Computed values

With r²SCAN, we obtain for Na6IrO6 [R-3] a field gradient Vzz (Na) of -1.93 ×10²¹ V/m², a field gradient's asymmetry (Na) of 0.70, a quadrupole coupling size (Na) of 4.86 MHz, a highest NQR line (Na) of 2.62 MHz, a field gradient Vzz (O) of 9.09 ×10²¹ V/m² and a field gradient's asymmetry (O) of 0.12.